Calculated properties

Task: estimate the ωB97M-V/SMD//B3LYP-D4 with no outer waters result for [La(NH2OH)(OH)(H2O)6]2+ (solvent: water) (square antiprismatic, singlet, ligand bound by 1 amine N, protonated at O on N; ligand, in any protonation state: hydroxylamine).
Answer: La partial atomic charge (IAO) 1.72 e, net charge on the NH2OH ligand from IAO population analysis 0.02 e, mean q_IAO per H₂O ligand 0.14 e, net charge of the coordinated OH group in the intrinsic atomic orbital basis -0.57 e and IAO charge on the most positive H 0.427 e